Computed values

K2SrPbF8 (P2/m, No. 10) by hybrid DFT (HSE06) => calculated smallest direct band-gap energy Eg,dir 3.77 eV, calculated band gap with SOC 3.80 eV, calculated smallest same-k valence-to-conduction gap with SOC 3.80 eV
K2BaSn2S4 (C2/m) by hybrid DFT (HSE06) => calculated smallest direct band-gap energy Eg,dir 1.38 eV, calculated band gap with SOC 1.28 eV, calculated smallest same-k valence-to-conduction gap with SOC 1.36 eV